DFT results

| formula | space group | case | functional | remark | result |
|---|---|---|---|---|---|
| LaTaO4 | Cmc21 | (010) surface | the study of adsorption in HSE06 (starting from r²SCAN's structures) | - | energy of adsorption of OH from the Heyd–Scuseria–Ernzerhof (HSE06) functional 2.28 eV |
| Y₂Ni₂Ag | Cmmm, orthorhombic | (010) face | the study of adsorption in HSE06 (starting from r²SCAN's structures) | - | energy of adsorption of OH from the Heyd–Scuseria–Ernzerhof (HSE06) functional -1.73 eV; DFT-HSE06 adsorption energy of atomic chlorine -2.51 eV; atomic chlorine adsorption energy minus OH adsorption energy with the HSE06 hybrid functional -0.774 eV |
| Nb₂O₅ | C2/m, monoclinic | (201̄) face | the study of adsorption in HSE06 (starting from r²SCAN's structures) | - | energy of adsorption of OH from the Heyd–Scuseria–Ernzerhof (HSE06) functional 2.00 eV |
| Cu2SiS3 | Imm2 | (100) surface | the study of adsorption in HSE06 (starting from r²SCAN's structures) | at this coverage | energy of adsorption of OH from the Heyd–Scuseria–Ernzerhof (HSE06) functional -0.67 eV; atomic oxygen adsorption energy minus OH adsorption energy with the HSE06 hybrid functional 2.32 eV |
| BaCd₂O₃ | Pmmn, orthorhombic | (100) face | the study of adsorption in HSE06 (starting from r²SCAN's structures) | - | energy of adsorption of OH from the Heyd–Scuseria–Ernzerhof (HSE06) functional 1.85 eV |
| Ruddlesden-Popper Sr3Fe2O6 | I4/mmm | (001) surface | the study of adsorption in HSE06 (starting from r²SCAN's structures) | - | energy of adsorption of OH from the Heyd–Scuseria–Ernzerhof (HSE06) functional 1.65 eV |
| SrAu₂Zn₉ | I4₁/amd, tetragonal | (110) face | the study of adsorption in HSE06 (starting from r²SCAN's structures) | - | energy of adsorption of OH from the Heyd–Scuseria–Ernzerhof (HSE06) functional -1.05 eV; DFT-HSE06 adsorption energy of atomic chlorine -1.83 eV; atomic chlorine adsorption energy minus OH adsorption energy with the HSE06 hybrid functional -0.784 eV |
| LaScO₃ | R3̄c, rhombohedral | (101̄4) face | the study of adsorption in HSE06 (starting from r²SCAN's structures) | - | energy of adsorption of OH from the Heyd–Scuseria–Ernzerhof (HSE06) functional 1.29 eV |
| MgZr(BO3)2 | R-3 | (01-12) surface | the study of adsorption in HSE06 (starting from r²SCAN's structures) | - | energy of adsorption of OH from the Heyd–Scuseria–Ernzerhof (HSE06) functional 2.26 eV |